Calculated properties

- Hf-substituted wurtzite ZnO (cation-site fraction 2.08%) with compensating cation vacancies (cation-site fraction 2.08%), stress-free, one quasi-random Zn46HfO48 cell: r²SCAN (remark: not checked against measurements) electromechanical coupling coefficient k_t² 11.1 %
- the gas-phase reaction GaMe3 + H2O → GaMe2(OH) + CH4: PBE0-D3(BJ) (remark: not checked against measurements; the barrier from the reactants' complex may be much higher) enthalpy of activation, ΔH‡, at T = 298 K for a single step, with separated reactants as the zero of enthalpy 37.8 kJ/mol, S(TS) − ΣS(separated reactants) at 298 K and 1 bar, one step -147 J/(mol K)